ScGe$_{2}$SbS$_{5}$ [P3m1], ultrathin sheet, layer number N = 1 by rev-vdW-DF2 (remark: doubtful) -> ionization potential 6.59 eV
trigonal tellurium, (0001) surface plane, 17.9 Å thick by HSE03 -> ionization potential 5.29 eV [experiment: Te (P3121): ionisation energy = 4.9 eV (sum of gap and electron affinity)]
MgCd3S4 [P21/m], (010) surface, 7.6 Å film by DFT (r2SCAN) -> ionization potential 5.36 eV
Sn$_{2}$SSe [R$\bar{3}$m], (11$\bar{2}$0) surface plane, 8.3 Å thick by DFT-PBEsol -> ionization potential 4.56 eV